trigonal La₂SbCl₂ [P3̄m1, trigonal] | vdW-DF3-opt2 | magnetic moment: 0.0 μB per atom
orthorhombic Sr₂Pd₂Tl [Immm, orthorhombic] | r2SCAN | magnetic moment: 0.1 μB per atom
triclinic Ca₃SiO₄I₂ [P1̄, triclinic] | r2SCAN | magnetic moment: 0.0 μB per atom
tetragonal LaIn [I4/mmm, tetragonal] | r2SCAN | magnetic moment: 0.1 μB per atom
tetragonal Hg₅In₅As₆Se₄ [P4̄m2, tetragonal] | PBE | average volume per atom: 30 Å³ per atom
L21 Co₂FeGa | r2SCAN | mass per unit volume: 8.86 g/cm3 | E_compound − E_competing phases: -14 meV/atom | cohesive energy (E_coh): 4.49 eV atom⁻¹ | density of states at the Fermi level: 0.34 per eV per atom
orthorhombic NdMg₂Ru [Cmcm, orthorhombic] | r2SCAN (remark: 4f moments left out) | magnetic moment: 0.0 μB per atom
cubic BaLa₂O₄ [Fd3̄m, cubic] | r2SCAN | mass per unit volume: 5.51 g/cm3 | E_compound − E_competing phases: 22 meV/atom | cohesive energy (E_coh): 6.45 eV atom⁻¹
hexagonal Y₃Ni₂PdTl₃ [P6̄2m, hexagonal], species: H2 | r2SCAN | energy released on H₂ uptake: 1.55 eV per molecule | H₂ mass uptake (step 1): 0.05 %
CsCu4Au6 [P-31m] | PBE | magnetic moment: 0.0 μB per atom
tetragonal TbNi₂As₂ [P4/nmm, tetragonal], (112) slab | r2SCAN (remark: on (112), nearest to Ni) | adsorption energy ΔE_ads of CH₄ dissociated into neighboring fragments, calculated with r2SCAN: 0.47 eV
ThCr2Si2-type YIr₂Si₂, (001) slab | r2SCAN | specific surface energy: 1.7 J m-2
orthorhombic HfBe [Cmcm, orthorhombic], (130) slab | r2SCAN | specific surface energy: 2.1 J m-2
ilmenite NaBiO₃ [R3̄, rhombohedral] | r2SCAN | mass per unit volume: 6.49 g/cm3 | E_compound − E_competing phases: -20 meV/atom | cohesive energy (E_coh): 3.65 eV atom⁻¹ [measured: density = 6.5 g/cm³ (given as relative density)]
trigonal ScZrCH [P3m1, trigonal] | BEEF-vdW | heat of formation: -0.6 eV atom⁻¹
tetragonal ordered LiBa₀.₅Ca₀.₅H₃ [P4/mmm, tetragonal] | r2SCAN | calculated band-gap energy: 2.3 eV